First-principles data

Within HISS+SOC, La8Ge5Sb (I-4) is found to have a density of states within about 0.4 eV of the Fermi level of 0.507 states/eV per atom.
Pt at the Nb position (PtNb) (site 1 of 2) in triclinic bismuth orthoniobate (1 in 4) was studied in optB88-vdW (remark: doubtful: it includes the strain energy of another functional's geometry), where its substitution energy equals 8.3 eV.
The neutral Se vacancy (VSe) in SnTiSe2Te2 (P2/m) (24-atom cell, from the pure elements) was studied in rVV10, where its formation energy equals 0.9 eV.
the (100) CoTa5 surface (C2/m) (14.4 Å film) was studied in HSE06, where its computed band gap equals 0.0 eV.